InAl3P3As (Pmm2), +0.75% biaxial strain in the (001) plane by DFT-PBEsol → volume 22.3 Å³ per atom
BrCl₃CsMgRb (#107), +1% biaxial strain in the (001) plane by DFT-HSE06 → volume 32.5 Å³ per atom
BSe (#42) by vdW-DF3-opt1 → volume 16.3 Å³ per atom
Al₂RhZr (#123) by DFT-r2SCAN → volume 16.4 Å³ per atom